[MGGAC] BaIrO2 in Cmcm, No. 63, (010) biaxial strain, ε = +1%: density of states within about 0.2 eV of the Fermi level = 0.410 states/eV per atom
[rMS-RPBEl] CrFePt6 in P4/mmm, No. 123: density of states within about 0.2 eV of the Fermi level = 1.060 states/eV per atom, spin polarisation near the Fermi level = 37.00 %, largest spin moment on one atom = 3.445 μB
[SCAN+rVV10] BaInSiF in P4/nmm: density of states within about 0.2 eV of the Fermi level = 0.104 states/eV per atom
[r²SCAN+rVV10] Mn3Ga2Si in Cmmm, No. 65, constrained to the Mn3Al2Si lattice: density of states within about 0.2 eV of the Fermi level = 0.415 states/eV per atom, spin polarisation near the Fermi level = -22.37 %, largest spin moment on one atom = 2.729 μB